Computed values

At the PBEsol level, the band of the symmetric Hf-N stretch of N bonded to two C and Hf (one mode per cell) at the reacting site after the step O-H* + Hf(NMe2)4 → O-Hf(NMe2)3* + HNMe2 on hydroxylated MgO(111), with 13.1 bridging OH per nm² (0.9 nm² cell) (remark: the product may have lower forms) shows a mean bond length ⟨r⟩ of the stretching bonds of 2.125 Å.
At the rev-vdW-DF2 level, the band of the O-H stretch of weakly hydrogen-bonded OH bonded to Si and Zr (one mode per cell) at the reacting site after the step Zr-O-H* + HfCl4 → Zr-O-HfCl3* + HCl (earlier: ZrCl4 binds at O-H and loses Cl as HCl, then H2O replaces the grafted group's Cl with OH, releasing HCl (three times)) on α-cristobalite SiO2(101) with 4.9 single silanols per nm² (1.6 nm² cell) (remark: the product may have lower forms) shows a mean bond length ⟨r⟩ of the stretching bonds of 0.989 Å.
According to PBEsol, the band of the antisymmetric Mo-N stretch of N bonded to two C and two Mo (mixed with the skeletal bend at N bonded to two C and two Mo; one mode per cell) at the reacting site before the step NMe2* → MeN=CH2* + H* (earlier: NMe2 is adsorbed alone) on clean (110) surface of molybdenum (1.1 nm² cell) has a mean bond length ⟨r⟩ of the stretching bonds of 2.185 Å.
According to r2SCAN+rVV10, the band of the Mo-O stretch of O bonded to Mo and two Zr (one mode per cell) at the reacting site after the step MoO2Cl2 → MoO2Cl* + Cl* on pristine m-ZrO2(-111) surface (1.3 nm² cell) (remark: the product may have lower forms) has a mean bond length ⟨r⟩ of the stretching bonds of 1.838 Å and a Cartesian force constant of the bonded pair projected onto the bond axis of 22.2 eV/Å².
At the r2SCAN+rVV10 level, the band of the O-H stretch of weakly hydrogen-bonded OH bonded to three La (the lower in wavenumber of 2 such; one mode per cell) on hydroxylated (0001) face of La2O3 in the hexagonal phase with an areal density of 10.0 OH per nm² (1.2 nm² cell) (remark: one of several forms of this termination) shows a mean bond length ⟨r⟩ of the stretching bonds of 0.966 Å, a Cartesian force constant of the bonded pair projected onto the bond axis of 47.6 eV/Å² and a length of the H···O hydrogen bond of 2.23 Å.
At the rev-vdW-DF2 level, the band of the Si-N stretch of NH2 bonded to Si (3 modes per cell) at the reacting site before the step N-H* + SiPh(OMe)3 → N-SiPh(OMe)2* + MeOH on β-Si3N4(0001) with surface densities of 6.0 nm⁻² for NH2 and 6.0 nm⁻² for NH (1.5 nm² cell) shows a mean bond length ⟨r⟩ of the stretching bonds of 1.741 Å.
At the r2SCAN+rVV10 level, the band of the antisymmetric C-H stretch of CH3 bonded to N (the lower in wavenumber of 2 such; 5 modes per cell) at the reacting site after the step Si-H* + Hf(NEtMe)4 → Si-Hf(NEtMe)3* + HNEtMe on Si0.5Ge0.5(100)-(2×1), with one H on each dimer atom (1.2 nm² cell) (remark: one random arrangement of the alloy; the product may have lower forms) shows a mean bond length ⟨r⟩ of the stretching bonds of 1.100 Å and a Cartesian force constant of the bonded pair projected onto the bond axis of 27.7 eV/Å².
At the PBEsol level, the band of the Si-H stretch of SiH bonded to Ge and two Si (one mode per cell) at the reacting site after the step SiH3CH3(g) → SiH2CH3* + H* (at two bonded surface atoms (bare Ge and bare Ge)) on Si(110) slab with H atoms on the remaining surface sites (1.3 nm² cell) (remark: the product may have lower forms) shows a mean bond length ⟨r⟩ of the stretching bonds of 1.509 Å.
At the PBEsol level, the band of the O-H stretch of hydrogen-bonded OH bonded to two Hf (the lower in wavenumber of 2 such; one mode per cell) at the reacting site after the step N-H* + HfCl4 → N-HfCl3* + HCl on aminated monoclinic HfO2(001) with 3.8 bridging NH2 and 3.8 bridging OH per nm² (1.1 nm² cell) (remark: the product may have lower forms) shows a mean bond length ⟨r⟩ of the stretching bonds of 1.039 Å.
According to PBEsol, the band of the C-C stretch of CH bonded to two C and Ru (mixed with the bend of CH bonded to two C and Ru; the 4th highest in wavenumber of 4 such; one mode per cell) at the reacting site after the step C5H5* → C5H4* + H* (earlier: Cp is adsorbed alone) on bare Ru(0001) (1.0 nm² cell) (remark: the product may have lower forms) has a mean bond length ⟨r⟩ of the stretching bonds of 1.480 Å.
At the r2SCAN+rVV10 level, the band of the O-H stretch of OH bonded to three Y (one mode per cell) at the reacting site before the step O-H* + SiMe3(NMe2) → O-SiMe3* + HNMe2 on hydroxylated bixbyite-phase Y2O3(111) with 3.1 × 10¹⁴ bridging OH per cm² (1.9 nm² cell) shows a mean bond length ⟨r⟩ of the stretching bonds of 0.961 Å and a Cartesian force constant of the bonded pair projected onto the bond axis of 50.1 eV/Å².
According to PBEsol, the band of the C-C stretch of CH bonded to two C and Ir (mixed with the bend of CH bonded to two C and Ir; the higher in wavenumber of 2 such; one mode per cell) at the reacting site after the step RuCp2 → Ru(C5H5)* + C5H5* on iridium(111) carrying a quarter monolayer of oxygen in fcc hollows, (2×2) (1.0 nm² cell) (remark: the product may have lower forms) has a mean bond length ⟨r⟩ of the stretching bonds of 1.429 Å.
At the rev-vdW-DF2 level, the band of the O-H stretch of hydrogen-bonded OH bonded to three Al (one mode per cell) at the reacting site before the step O-H* + HfCl4 → O-HfCl3* + HCl on amorphous Al2O3 with a surface OH density of 7.2 nm⁻² (1.1 nm² cell) (remark: one small patch, and a learned potential made the glass; other bonds also changed, which the equation doesn't show) shows a mean bond length ⟨r⟩ of the stretching bonds of 1.069 Å.
At the r2SCAN+rVV10 level, the band of the C-H stretch of CH bonded to two C (4 modes per cell) at the reacting site after the step RuCp2 → Ru(C5H5)* + C5H5* on clean (111) surface of aluminum (1.1 nm² cell) (remark: the product may have lower forms) shows a mean bond length ⟨r⟩ of the stretching bonds of 1.083 Å and a Cartesian force constant of the bonded pair projected onto the bond axis of 33.0 eV/Å².
According to rev-vdW-DF2, the band of the O-H stretch of hydrogen-bonded OH bonded to Al and Hf (one mode per cell) at the reacting site after the step O-H* + Hf(NMe2)4 → O-Hf(NMe2)3* + HNMe2 on AlN(10-10) surface with each top-layer Al capped by one OH and each top-layer N by one H (0.9 nm² cell) (remark: the product may have lower forms) has a mean bond length ⟨r⟩ of the stretching bonds of 0.988 Å.
At the r2SCAN+rVV10 level, the band of the O-H stretch of hydrogen-bonded OH bonded to Ga and In (one mode per cell) at the reacting site before the step O-ZrCl3* + H2O → O-ZrCl2(OH)* + HCl (earlier: ZrCl4 binds at O-H and loses Cl as HCl) on amorphous InGaZnO4 with a surface OH density of 6.9 nm⁻² (1.2 nm² cell) (remark: one small patch, and a learned potential made the glass; other bonds also changed, which the equation doesn't show) shows a mean bond length ⟨r⟩ of the stretching bonds of 0.982 Å, a Cartesian force constant of the bonded pair projected onto the bond axis of 39.9 eV/Å² and a length of the H···O hydrogen bond of 1.77 Å.